DFT results

At the r2SCAN+rVV10 level, a surface W atom (bonded to 10 W, and to 2 C and Ru of the adsorbate; level with the adsorbate-free surface's top heavy atom) beside intact adsorbed (2,4-dimethylpentadienyl)(ethylcyclopentadienyl)ruthenium on bare W(110) (coverage 0.88 per nm²) (remark: partly dissociated, with a bond stretched by over 18%) shows a smallest bonded W–W distance of 2.67 Å, a maximum bond distance r_max(W–W) of 3.20 Å, a shortest W(surface)–C(adsorbate) bond length of 2.20 Å, a d_max(W–C_ads) of 2.56 Å and a W(surface)-Ru(adsorbate) bond distance of 2.93 Å.